First-principles data

Q: What does r2SCAN with HSE06 band edges give for interstitial Th in ThNF (R-3m) (remark: further charges may be stable)?
A: The FWHM at 300 K of the luminescence from electron capture by a centre of charge +3 is 0.42 eV.

Q: What does DFT (r2SCAN) give for Hf migration by the interstitial mechanism in ZnSe (zinc-blende, charge +4) (remark: In r2SCAN a form with the displaced host atom further from the guest, or the host further rearranged, lies up to 0.1 eV below the lowest compact form; this method missed its lab check)?
A: The 3D migration barrier is 0.94 eV.

Task: estimate the r2SCAN with HSE06 band edges result for a Nd substitutional on Y in Sr$_2$YAg$_5$S$_6$ (C2/m) (under the most favorable growth conditions for the defect).
Answer: ΔE$_f$(q = 0) with the Fermi energy at the VBM -0.08 eV

Task: estimate the DFT (r2SCAN) result for a (100)-oriented ZrMnP surface (Pnma) (top layer Zr, then Mn).
Answer: outward relaxation of surface Zr atoms relative to the slab center -0.12 angstrom

Task: estimate the DFT (r2SCAN) result for a (100)-oriented Ca$_3$Ir$_4$Ge$_4$ surface (I-43m) (top layer 2 Ir, then 2 Ge and, on the other side, top layer 3 Ca, then 2 Ir).
Answer: average surface formation energy 1.46 J m⁻² and directionally averaged mean tensile surface stress f 0.1 N/m

Q: What does DFT (r2SCAN) give for Nb-vacancy-assisted migration of Nb-site Zn in Nb?
A: The 3D migration barrier is 0.77 eV, the maximum E$_{saddle}$ among steps that move the dopant is 0.77 eV, the Arrhenius activation energy for diffusion is 3.25 eV, the E$_f$^vac is 2.82 eV and the E$_b$(sol–vac) (attraction positive) is 0.35 eV.

Task: estimate the DFT (r2SCAN) result for a (311)-oriented VIrGe surface (F-43m) (top layer half a layer of Ir, then Ge, from the bulk band edges).
Answer: ionisation energy 4.70 eV

Q: What does DFT (r2SCAN) give for a randomly mixed alloy of GdTa$_{0.5}$Nb$_{0.5}$O$_4$ (C2/c)?
A: The volume per atom is 12.7 Å³/atom.

Task: estimate the DFT (r2SCAN) result for a dilute Y solute in BaIn4 (I4/mmm) (remark: it replaces Ba).
Answer: dissolution enthalpy under solute-saturated conditions 0.96 eV and change in volume on solute incorporation -7.1 Å³ per solute atom

Task: estimate the r2SCAN+rVV10 result for electron self-trapping in Cd$_3$BeTe$_4$ (P-43m) (remark: no self-trapped carrier was found).
Answer: polaron stabilization energy 0.00 eV

Q: What does r2SCAN+rVV10 give for Na$_2$Pt(OH)$_6$ (P-3)?
A: The overall nucleus-to-nucleus thickness of the 2D sheet is 3.68 angstrom, the relaxation strain of the exfoliated layer is -1.5 %, the bulk layer spacing d is 4.54 angstrom and the shortest distance between atoms in adjacent layers is 1.87 angstrom.

Q: What does r2SCAN+rVV10 with HSE06 band edges give for a Sn substitutional on In in ScInSe$_2$ (R3m)?
A: The (0/1-) charge transition level above the VBM is 0.00 eV and the (0/1-) charge transition level below the CBM is 0.39 eV.

Q: What does r2SCAN+rVV10 give for the (0001) surface of Bi8Te3 (R-3m) (ending in Te over Bi and, on the other side, ending in Bi over Bi, Bi, Bi and Bi)?
A: The average surface formation energy is 0.23 J m⁻² and the directionally averaged mean tensile surface stress f is 0.6 N/m.

Q: What does r2SCAN+rVV10 with HSE06 band edges give for Sr on Ca's site in SrCaSe2 (P4/nmm) (in the growth that favours it most)?
A: The defect formation energy at mid-gap is -0.03 eV.

Q: What does r2SCAN+rVV10 with HSE06 band edges give for an At-on-Br antisite in K$_8$At$_5$Br$_3$ (R-3m) (under the most favorable growth conditions for the defect)?
A: The ΔE$_f$(q = 0) with the Fermi energy at the VBM is -0.01 eV.

Task: estimate the r2SCAN+rVV10 result for Bi$_2$Se$_2$S (Pnma).
Answer: formation energy -0.44 eV/atom